| formula | space group | system | theory | result | experiment |
|---|---|---|---|---|---|
| BaLaScHfO6 | R3, No. 146 | - | r2SCAN | density 7.05 g/cm3; energy relative to competing phases 42 meV per atom; cohesive energy (E_coh) 7.04 eV/atom | - |
| CsAsO3 | Pbcm, No. 57 | - | PBE | density 3.48 g/cm3; energy relative to competing phases -43 meV per atom; cohesive energy (E_coh) 4.13 eV/atom | - |
| KNaCoO3 | P21, No. 4 | - | r2SCAN+rVV10 | density 2.98 g/cm3; energy relative to competing phases 49 meV per atom; cohesive energy (E_coh) 4.07 eV/atom | - |
| MnUO4 (manganese uranate) | Imma, No. 74 | - | r2SCAN+U | density 7.57 g/cm3; energy relative to competing phases 17 meV per atom | density 7.54 g/cm³ (X-ray density) |
| KC6F | P-6m2 | - | r2SCAN+rVV10 | density 2.25 g/cm3; energy relative to competing phases 74 meV per atom; cohesive energy (E_coh) 6.68 eV/atom | - |
| Li2SrCa2 | I4/mmm, No. 139 | - | r2SCAN | density 1.61 g/cm3; energy relative to competing phases 101 meV per atom; cohesive energy (E_coh) 1.74 eV/atom; density of states at the Fermi level 0.60 per eV per atom | - |
| KTaSe2 | P63/mmc, No. 194 | - | r2SCAN | density 6.94 g/cm3; energy relative to competing phases -9 meV per atom; cohesive energy (E_coh) 4.55 eV/atom | - |
| Cs2Ag2SnTe4 | Ibam, No. 72 | - | r2SCAN+rVV10 | density 5.63 g/cm3; cohesive energy (E_coh) 3.01 eV/atom | - |
| Pd2Au2Sn5Bi3 | P1 | no spin | r2SCAN | density 10.08 g/cm3; cohesive energy (E_coh) 3.29 eV/atom; density of states at the Fermi level 0.50 per eV per atom | - |
| ScSiBO5 | C2/c | - | r2SCAN | density 4.03 g/cm3; energy relative to competing phases 77 meV per atom; cohesive energy (E_coh) 6.74 eV/atom | - |
| Mo3NiB3 | Cmcm, No. 63 | - | r2SCAN | density 8.78 g/cm3; energy relative to competing phases -3 meV per atom; cohesive energy (E_coh) 6.24 eV/atom; density of states at the Fermi level 0.35 per eV per atom | - |
| NaMn3O6 | P1, No. 1 | - | PBE | density 4.16 g/cm3; energy relative to competing phases 45 meV per atom; cohesive energy (E_coh) 4.86 eV/atom | - |